DFT results

With r2SCAN+rVV10, we obtain for CdAs2O6 (space group P63/mcm) an elastic shear modulus of 57 GPa and a Young's modulus (Y) of 152 GPa.